DFT results

## NaBiS2 (R-3m), neutral S vacancy
r2SCAN+rVV10 results
change of the net moment by a vacancy: 0.00 μB

## calcium cadmium oxide CaCd4O5 (P-6m2, hexagonal)
r2SCAN, without spin-orbit coupling, over all directions results
electron effective mass: 0.20 electron masses

## AgAl3As2Se2 (P-4m2, tetragonal)
r²SCAN results
volume: 23.7 Å³ per atom

## zinc zirconium titanium oxide Zn16ZrTi7O32 (C2, monoclinic)
r2SCANh results
magnetic moment: 0.00 μB per atom

## NaTbSi2O6 (P-1, triclinic)
r2SCAN+rVV10 results
remark: 4f levels left out
theoretical band gap: 4.79 eV

## ScIn2 intermetallic (Cmmm, orthorhombic)
r²SCAN results
mean energy of a set of vacancies: 0.81 eV

## zirconium gallium carbide Zr3GaC (Cmcm, orthorhombic), (023) surface
GGA-PBEsol results
surface energy: 2.06 J/m²

## ZrMoMn intermetallic (Imma, orthorhombic)
r²SCAN results
shear modulus: 65 GPa
Young's modulus: 171 GPa

## Ba16Ti7GeSe32 (Cm)
HSEsol results
formation energy: -1.86 eV per atom

## PaC (Fm-3m), (100) surface
r²SCAN results
surface energy: 1.40 J/m²

## bismuth nickel oxide Bi2NiO6 (P4_2/mnm, tetragonal), O self-interstitial (O_{i})
r2SCAN+U results
volume that one added O atom takes up: 11.8 Å³
change of the cell's net moment with one O atom added: 0.86 μB
size of the change of volume on adding one O atom: 11.84 Å³

## strontium antimonide Sr5Sb3 (P6_3/mcm, hexagonal)
r²SCAN results
density: 4.52 g/cm³
energy above competing phases: -35 meV/atom
cohesive energy: 3.29 eV/atom
states at Fermi level: 0.04 per eV per atom

## lead copper fluoride PbCuF6 (P-1, triclinic), (010) surface
r2SCAN+U+rVV10 results
remark: may be polar
surface energy: 0.92 J/m²

## scandium germanide Sc2Ge3 (Immm, orthorhombic)
r²SCAN results
magnetic moment: 0.00 μB per atom

## titanium niobium carbide TiNbC (P3m1, trigonal)
r²SCAN results
density: 6.22 g/cm³
energy above competing phases: 69 meV/atom
cohesive energy: 6.86 eV/atom
states at Fermi level: 0.55 per eV per atom

## calcium praseodymium aluminum oxide CaPrAlO4 (Cmcm, orthorhombic)
r²SCAN results
volume: 11.9 Å³ per atom

## niobium molybdenum oxide NbMo2O6 (P4_2nm, tetragonal)
r2SCAN+U results
density: 5.94 g/cm³
energy above competing phases: 11 meV/atom

## SrPd intermetallic (Cmcm, orthorhombic), (010) surface
r²SCAN results
surface energy: 0.45 J/m²

## CeIr3 intermetallic (R-3m, rhombohedral)
r²SCAN results
remark: the magnetic order is undecided
magnetic moment: 0.02 μB per atom

## defect chalcopyrite ZnGa2Te4 (I-4, tetragonal)
DD-RSH-CAM with spin-orbit coupling results
theoretical excess of the least direct gap over the band gap by DD-RSH-CAM: 0.24 eV

## yttrium iron chromium oxide Y2FeCrO6 (P2_1/c, monoclinic)
r2SCANh results
largest atomic moment: 3.94 μB
magnetisation: 0.00 T
lead of parallel spins over the best other order: -99 meV per magnetic atom

## Sr4Bi2O (I4/mmm)
r2SCAN+rVV10 results
formation energy: -1.74 eV per atom

## cobalt oxide Co36O37 (Cm, monoclinic)
r2SCAN+U results
magnetic moment: 1.51 μB per atom

## yttrium molybdenum oxide YMoO3 (Pnma, orthorhombic)
r2SCAN+U+rVV10 results
formation energy: -2.98 eV per atom

## YGa3 intermetallic (P6_3/mmc, hexagonal), (0001) surface
r2SCAN+rVV10 results
work function: 4.00 eV

## Fe8Al3 intermetallic (R-3m, rhombohedral)
r2SCAN+rVV10 results
density: 6.62 g/cm³
energy above competing phases: 25 meV/atom
cohesive energy: 4.77 eV/atom
states at Fermi level: 0.71 per eV per atom

## CaGeN (P4/nmm), (111) surface
r²SCAN results
work function: 3.16 eV

## Sr16LuSc15O40 (Cm)
HSE results
theoretical band gap: 5.34 eV

## Cu2ZnGeTeS3 (Cm, monoclinic), share: 35
HSE06 with 35% exact exchange results
band gap by HSE06 with 35% exact exchange: 1.58 eV

## HgTeI (C2/m)
r2SCAN+rVV10 results
magnetic moment: 0.00 μB per atom

## Ca10AlTi8NbSi10O50 (P-1, triclinic), (101) surface
r²SCAN results
surface energy: 0.99 J/m²

## Ag2CdSnSe3S (P1, triclinic)
HSE results
theoretical band gap: 1.13 eV